| Crystal | Method | Remark | Energy at the step's foot relative to the terrace [eV] |
|---|---|---|---|
| isolated Ti atom adsorbed at the B-type ledge of Rh(111) (triangular microfacet geometry) | RPBE | - | -0.495 |
| a single Mn adatom at an A step (with a square microfacet) of Os(0001) | DFT (PBEsol) | - | -1.166 |
| Rh monomer at an A step (square microfacet) on Pd(111) | DFT (PBEsol) | the adatom is metastable, as it's lower once it enters or rearranges the surface | -1.173 |
| isolated Ti atom adsorbed at the B-type ledge of Ru(0001) (triangular microfacet geometry) | r2SCAN+rVV10 | the program warned about an electronic state; the slab's magnetism may be an artefact | -0.541 |
| Ir monomer at an A step (square microfacet) on Re(0001) | DFT (PBEsol) | - | -1.322 |